Calculated properties

single Ti adatom at an A step (with a square microfacet) of Pt(111) | transition-state theory on r2SCAN+rVV10 with PBEsol's prefactor (remark: this method missed its lab check on barriers; the slab's magnetism may be an artefact) | hop frequency per pathway along the bottom of the step at 25 °C: 0.040 s⁻¹ | hop frequency per pathway along the bottom of the step at 100 °C: 28 s⁻¹ | hop frequency per pathway along the bottom of the step at 250 °C: 49000 s⁻¹ | hop frequency per pathway along the bottom of the step at 400 °C: 3.1e+06 s⁻¹
In adatom at a close-packed Al(100) step | transition-state theory on r2SCAN+rVV10 (remark: this method missed its lab check on barriers; only a scale, as the barrier is under 3 kT) | hop frequency per pathway along the bottom of the step at 400 °C: 1.1e+11 s⁻¹
a single Bi adatom at an A step (with a square microfacet) of Rh(111) | transition-state theory on RPBE with PBEsol's prefactor (remark: the same calculation in r2SCAN+rVV10 missed its lab check on barriers) | hop frequency per pathway along the bottom of the step at 25 °C: 370000 s⁻¹ | hop frequency per pathway along the bottom of the step at 100 °C: 8.4e+06 s⁻¹ | hop frequency per pathway along the bottom of the step at 250 °C: 2.9e+08 s⁻¹ | hop frequency per pathway along the bottom of the step at 400 °C: 2.1e+09 s⁻¹
single Ir adatom at an Co-substituted B-type step of Ir(111), with every second edge atom replaced by Co | transition-state theory on RPBE with PBEsol's prefactor (remark: the same calculation in r2SCAN+rVV10 missed its lab check on barriers; the adatom is metastable, as it's lower once it enters or rearranges the surface; the added element's arrangement is assumed) | hop frequency per pathway along the bottom of the step at 25 °C: 0.24 s⁻¹ | hop frequency per pathway along the bottom of the step at 100 °C: 85 s⁻¹ | hop frequency per pathway along the bottom of the step at 250 °C: 70000 s⁻¹ | hop frequency per pathway along the bottom of the step at 400 °C: 2.9e+06 s⁻¹
Mo adatom at a close-packed Ag(100) step | transition-state theory on r2SCAN+rVV10 (remark: this method missed its lab check on barriers; the adatom is metastable, as it's lower once it enters or rearranges the surface) | hop frequency per pathway along the bottom of the step at 25 °C: 2.6e+07 s⁻¹ | hop frequency per pathway along the bottom of the step at 100 °C: 2.6e+08 s⁻¹ | hop frequency per pathway along the bottom of the step at 250 °C: 3.6e+09 s⁻¹ | hop frequency per pathway along the bottom of the step at 400 °C: 1.5e+10 s⁻¹